DFT results

[rev-vdW-DF2] HgO (P3₂21, trigonal), biaxially strained by -0.75% in the (10-10) plane: calculated bandgap = 1.05 eV; vs expt.: unstrained HgO (montroydite, Pnma): band gap = 1.9 eV
[PET-OMat-S (machine-learned potential)] Hf8NiAg3 (P4/mmm): cell volume per atom = 20.0 Å³ per atom